Calculated properties

| Formula | Symmetry | System | Theory | Remark | Result |
|---|---|---|---|---|---|
| trigonal MnSnTeO₆ | No. 150 | - | r2SCAN+U | - | E_f -1.69 eV atom⁻¹ |
| trigonal Sr₂H₃I | No. 164 | (101̄2) surface | r2SCAN | - | γ_surf 0.41 J m-2 |
| ZnSnF6 | R-3 | - | derived from the RPA on formation and cohesion (on r2SCAN's orbitals) | - | RPA formation energy per F atom -3.50 eV |
| orthorhombic Ti₄NbIn₃ | No. 65 | - | r2SCAN | - | E_f -0.23 eV atom⁻¹ |
| monoclinic Mn₃Ga₂Al₂ | No. 12 | - | r2SCAN | - | crystallographic density Dx 6.01 g/cc; E_compound − E_competing phases 37 meV/atom; energy of cohesion 3.45 eV atom⁻¹; DOS at the Fermi level 0.38 per eV per atom |
| orthorhombic ordered CdTe₀.₂₅Se₀.₇₅ | No. 25 | - | r2SCAN+rVV10 | - | modulus of rigidity (G) 14 GPa; E-modulus 39 GPa |
| monoclinic Sc₃AsTe₃ | No. 11 | - | r2SCAN+rVV10 | - | E_f -1.44 eV atom⁻¹ |
| fresnoite-type Cs₂V₃O₈ | - | - | r2SCAN | not an altermagnet | current spin polarization along the optimal direction 0.00 %; largest altermagnetic band splitting 0.00 eV; avg. altermagnetic splitting ΔE_avg 0.000 eV |